compound & case & method & remark & result \\
\hline
wurtzite GaN doped with 25% Sc on the cation sites & (0001) film at 0% biaxial strain, one quasi-random Ga36Sc12N48 cell, single domain & PBEsol & not checked against measurements & elastic constant C11 286 GPa; elastic constant C12 135 GPa; elastic constant C13 116 GPa; elastic constant C33 256 GPa; elastic constant C44 76 GPa \\
hexagonal wurtzite AlN containing boron on 25% of cation sites, arranged as whole columns along [0001] & stress-free, Al36B12N48 cell, single domain & HSE06 & not checked against measurements & elastic constant C11 461 GPa; elastic constant C12 158 GPa; elastic constant C13 132 GPa; elastic constant C33 391 GPa; elastic constant C44 148 GPa \\
w-Al0.75Sc0.25N with 6.25% Si and 2.08% compensating vacancies on the cation sublattice & (0001) film at +1% biaxial strain, one quasi-random Al32Sc12Si3N48 cell, single domain & r²SCAN+rVV10 & not checked against measurements & elastic constant C11 312 GPa; elastic constant C12 135 GPa; elastic constant C13 117 GPa; elastic constant C33 218 GPa; elastic constant C44 107 GPa \\
polar orthorhombic (Pca21) HfO2 with Al on 12.5% of the cation sites and compensating vacancies on 3.12% of the O sites & stress-free, one quasi-random Hf28Al4O62 cell, single domain, axis 1 the long one and 3 along the polarization as counted from fluorite & LDA & not checked against measurements; a more distorted form of the stress-free polar phase is lower & elastic constant C11 305 GPa; elastic constant C22 372 GPa; elastic constant C33 363 GPa; elastic constant C23 124 GPa; elastic constant C13 90 GPa; elastic constant C12 122 GPa \\
polar orthorhombic (Pca21) Hf0.5Zr0.5O2 with Si on 6.25% of the cation sites & stress-free, one quasi-random Hf15Zr15Si2O64 cell, single domain, axis 1 the long one and 3 along the polarization as counted from fluorite & PBEsol & not checked against measurements & elastic constant C11 291 GPa; elastic constant C22 351 GPa; elastic constant C33 361 GPa; elastic constant C23 119 GPa; elastic constant C13 88 GPa; elastic constant C12 111 GPa \\
polar orthorhombic (Pca21) ZrO2 with Mg on 6.25% of the cation sites and compensating vacancies on 3.12% of the O sites & (111) film at 0% biaxial strain, one quasi-random Zr30Mg2O62 cell, single domain, axis 1 the long one and 3 along the polarization as counted from fluorite & r²SCAN+rVV10 & not checked against measurements & elastic constant C11 311 GPa; elastic constant C22 379 GPa; elastic constant C33 382 GPa; elastic constant C23 133 GPa; elastic constant C13 94 GPa; elastic constant C12 144 GPa \\
polar orthorhombic (Pca21) ZrO2 with Zn on 3.12% of the cation sites and compensating vacancies on 1.56% of the O sites & (001) film at -2% biaxial strain, one quasi-random Zr31ZnO63 cell, single domain, axis 1 the long one and 3 along the polarization as counted from fluorite & r²SCAN+rVV10 & not checked against measurements & elastic constant C11 420 GPa; elastic constant C22 371 GPa; elastic constant C33 397 GPa; elastic constant C23 144 GPa; elastic constant C13 133 GPa; elastic constant C12 186 GPa \\
polar orthorhombic (Pca21) HfO2 with Sn on 3.12% of the cation sites & stress-free, one quasi-random Hf31SnO64 cell, single domain, axis 1 the long one and 3 along the polarization as counted from fluorite & LDA & not checked against measurements & elastic constant C11 423 GPa; elastic constant C22 417 GPa; elastic constant C33 401 GPa; elastic constant C23 139 GPa; elastic constant C13 131 GPa; elastic constant C12 170 GPa \\
polar orthorhombic (Pca21) Hf0.5Zr0.5O2 with Gd on 6.25% of the cation sites and compensating vacancies on 1.56% of the O sites & (001) film at -1% biaxial strain, one quasi-random Hf15Zr15Gd2O63 cell, single domain, axis 1 the long one and 3 along the polarization as counted from fluorite & PBEsol & not checked against measurements & elastic constant C11 390 GPa; elastic constant C22 372 GPa; elastic constant C33 378 GPa; elastic constant C23 133 GPa; elastic constant C13 128 GPa; elastic constant C12 168 GPa \\
zinc- and hafnium-codoped wurtzite AlN, with 8.33% and 8.33% of cation sites occupied, respectively & (0001) film at 0% biaxial strain, one quasi-random Al40Zn4Hf4N48 cell, single domain & r²SCAN & not checked against measurements & elastic constant C11 361 GPa; elastic constant C12 141 GPa; elastic constant C13 114 GPa; elastic constant C33 323 GPa; elastic constant C44 108 GPa \\
polar orthorhombic (Pca21) ZrO2 with Gd on 12.5% of the cation sites and compensating vacancies on 3.12% of the O sites & (001) film at 0% biaxial strain, one quasi-random Zr28Gd4O62 cell, single domain, axis 1 the long one and 3 along the polarization as counted from fluorite & PBEsol & not checked against measurements; a more distorted form of the stress-free polar phase is lower & elastic constant C11 323 GPa; elastic constant C22 347 GPa; elastic constant C33 361 GPa; elastic constant C23 132 GPa; elastic constant C13 119 GPa; elastic constant C12 138 GPa \\
wurtzite GaN with Mg on 16.7% of the cation sites and Nb on 8.33% of the cation sites & stress-free, one quasi-random Ga36Mg8Nb4N48 cell, single domain & r²SCAN & not checked against measurements & elastic constant C11 305 GPa; elastic constant C12 124 GPa; elastic constant C13 99 GPa; elastic constant C33 308 GPa; elastic constant C44 82 GPa \\
polar orthorhombic (Pca21) HfO2 with Y on 6.25% of the cation sites and compensating vacancies on 1.56% of the O sites & (001) film at 0% biaxial strain, one quasi-random Hf30Y2O63 cell, single domain, axis 1 the long one and 3 along the polarization as counted from fluorite & r²SCAN+rVV10 & not checked against measurements & elastic constant C11 388 GPa; elastic constant C22 398 GPa; elastic constant C33 393 GPa; elastic constant C23 131 GPa; elastic constant C13 119 GPa; elastic constant C12 153 GPa \\
Ce-alloyed polar Pca2₁ Hf0.5Zr0.5O2 with Ce on 6.25% of cation sites & (111) film at 0% biaxial strain, one quasi-random Hf15Zr15Ce2O64 cell, single domain, axis 1 the long one and 3 along the polarization as counted from fluorite & LDA & not checked against measurements & elastic constant C11 401 GPa; elastic constant C22 400 GPa; elastic constant C33 383 GPa; elastic constant C23 140 GPa; elastic constant C13 133 GPa; elastic constant C12 167 GPa \\
wurtzite GaN doped with 6.25% B on the cation sites & stress-free, one quasi-random Ga45B3N48 cell, single domain & HSE06 & not checked against measurements & elastic constant C11 382 GPa; elastic constant C12 136 GPa; elastic constant C13 100 GPa; elastic constant C33 416 GPa; elastic constant C44 106 GPa \\
polar orthorhombic (Pca21) ZrO2 with Er on 6.25% of the cation sites and compensating vacancies on 1.56% of the O sites & stress-free, one quasi-random Zr30Er2O63 cell, single domain, axis 1 the long one and 3 along the polarization as counted from fluorite & r²SCAN & not checked against measurements & elastic constant C11 339 GPa; elastic constant C22 374 GPa; elastic constant C33 373 GPa; elastic constant C23 125 GPa; elastic constant C13 105 GPa; elastic constant C12 135 GPa \\
polar orthorhombic (Pca21) ZrO2 with Sr on 6.25% of the cation sites and compensating vacancies on 3.12% of the O sites & (111) film at -2% biaxial strain, one quasi-random Zr30Sr2O62 cell, single domain, axis 1 the long one and 3 along the polarization as counted from fluorite & PBEsol & not checked against measurements & elastic constant C11 348 GPa; elastic constant C22 349 GPa; elastic constant C33 351 GPa; elastic constant C23 126 GPa; elastic constant C13 129 GPa; elastic constant C12 154 GPa \\
polar orthorhombic (Pca21) ZrO2 with Y on 6.25% of the cation sites and compensating vacancies on 1.56% of the O sites & (001) film at +1% biaxial strain, one quasi-random Zr30Y2O63 cell, single domain, axis 1 the long one and 3 along the polarization as counted from fluorite & PBEsol & not checked against measurements & elastic constant C11 304 GPa; elastic constant C22 352 GPa; elastic constant C33 342 GPa; elastic constant C23 115 GPa; elastic constant C13 97 GPa; elastic constant C12 114 GPa \\
wurtzite Al0.75Sc0.25N doped with 8.33% B on the cation sites & (0001) film at 0% biaxial strain, one quasi-random Al32Sc12B4N48 cell, single domain & PBEsol & not checked against measurements & elastic constant C11 284 GPa; elastic constant C12 135 GPa; elastic constant C13 119 GPa; elastic constant C33 220 GPa; elastic constant C44 94 GPa \\
strontium- and silicon-codoped wurtzite GaN, with 8.33% and 8.33% of cation sites occupied, respectively & stress-free, one quasi-random Ga40Sr4Si4N48 cell, single domain & LDA & not checked against measurements & elastic constant C11 307 GPa; elastic constant C12 126 GPa; elastic constant C13 107 GPa; elastic constant C33 327 GPa; elastic constant C44 80 GPa \\
wurtzite AlN with Lu on 8.33% of the cation sites & (0001) film at +2% biaxial strain, one quasi-random Al44Lu4N48 cell, single domain & PBEsol & not checked against measurements & elastic constant C11 315 GPa; elastic constant C12 115 GPa; elastic constant C13 112 GPa; elastic constant C33 253 GPa; elastic constant C44 112 GPa \\
boron- and lutetium-codoped wurtzite AlN, with 4.17% and 4.17% of cation sites occupied, respectively & stress-free, one quasi-random Al44B2Lu2N48 cell, single domain & HSE06 & not checked against measurements & elastic constant C11 388 GPa; elastic constant C12 141 GPa; elastic constant C13 117 GPa; elastic constant C33 365 GPa; elastic constant C44 117 GPa \\
polar orthorhombic (Pca21) ZrO2 & (011) film at -3% biaxial strain, single domain, axis 1 the long one and 3 along the polarization as counted from fluorite & PBEsol & not checked against measurements & elastic constant C11 437 GPa; elastic constant C22 421 GPa; elastic constant C33 376 GPa; elastic constant C23 144 GPa; elastic constant C13 146 GPa; elastic constant C12 190 GPa \\
Ce-alloyed polar Pca2₁ ZrO2 with Ce on 6.25% of cation sites & (001) film at +3% biaxial strain, one quasi-random Zr30Ce2O64 cell, single domain, axis 1 the long one and 3 along the polarization as counted from fluorite & LDA & not checked against measurements & elastic constant C11 233 GPa; elastic constant C22 344 GPa; elastic constant C33 315 GPa; elastic constant C23 107 GPa; elastic constant C13 75 GPa; elastic constant C12 66 GPa \\
polar orthorhombic Hf0.5Zr0.5O2 doped with 6.25% Sc (cation-site basis) with both compensating (1.56%) and uncompensated (1.56%) vacancies on the O sites & stress-free, one quasi-random Hf15Zr15Sc2O62 cell, single domain, axis 1 the long one and 3 along the polarization as counted from fluorite & PBEsol & not checked against measurements & elastic constant C11 357 GPa; elastic constant C22 369 GPa; elastic constant C33 363 GPa; elastic constant C23 126 GPa; elastic constant C13 114 GPa; elastic constant C12 144 GPa \\
polar orthorhombic (Pca21) Hf0.5Zr0.5O2 & (011) film at -3% biaxial strain, one quasi-random Hf16Zr16O64 cell, single domain, axis 1 the long one and 3 along the polarization as counted from fluorite & r²SCAN & not checked against measurements & elastic constant C11 461 GPa; elastic constant C22 451 GPa; elastic constant C33 421 GPa; elastic constant C23 153 GPa; elastic constant C13 150 GPa; elastic constant C12 191 GPa \\
wurtzite ZnO doped with 4.17% Be on the cation sites & stress-free, one quasi-random Zn46Be2O48 cell, single domain & LDA & not checked against measurements & elastic constant C11 225 GPa; elastic constant C12 138 GPa; elastic constant C13 123 GPa; elastic constant C33 246 GPa; elastic constant C44 40 GPa \\
wurtzite GaN doped with 33.3% Lu on the cation sites & (0001) film at -3% biaxial strain, one quasi-random Ga32Lu16N48 cell, single domain & r²SCAN+rVV10 & not checked against measurements & elastic constant C11 279 GPa; elastic constant C12 151 GPa; elastic constant C13 130 GPa; elastic constant C33 285 GPa; elastic constant C44 51 GPa \\
wurtzite AlN with Ca on 16.7% of the cation sites and Zr on 16.7% of the cation sites & (0001) film at -3% biaxial strain, one quasi-random Al32Ca8Zr8N48 cell, single domain & r²SCAN & not checked against measurements & elastic constant C11 281 GPa; elastic constant C12 140 GPa; elastic constant C13 122 GPa; elastic constant C33 283 GPa; elastic constant C44 60 GPa \\
zinc- and zirconium-codoped wurtzite AlN, with 8.33% and 8.33% of cation sites occupied, respectively & (0001) film at -3% biaxial strain, one quasi-random Al40Zn4Zr4N48 cell, single domain & r²SCAN & not checked against measurements & elastic constant C11 401 GPa; elastic constant C12 179 GPa; elastic constant C13 122 GPa; elastic constant C33 399 GPa; elastic constant C44 88 GPa \\
polar orthorhombic (Pca21) Hf0.5Zr0.5O2 with Y on 6.25% of the cation sites, compensating vacancies on 1.56% of the O sites and uncompensated vacancies on 1.56% of the O sites & stress-free, one quasi-random Hf15Zr15Y2O62 cell, single domain, axis 1 the long one and 3 along the polarization as counted from fluorite & HSE06 & not checked against measurements & elastic constant C11 341 GPa; elastic constant C22 390 GPa; elastic constant C33 385 GPa; elastic constant C23 128 GPa; elastic constant C13 104 GPa; elastic constant C12 135 GPa \\
wurtzite GaN with Li on 12.5% of the cation sites and Ti on 25% of the cation sites & stress-free, one quasi-random Ga30Ti12Li6N48 cell, single domain & LDA & not checked against measurements & elastic constant C11 278 GPa; elastic constant C12 129 GPa; elastic constant C13 109 GPa; elastic constant C33 224 GPa; elastic constant C44 75 GPa \\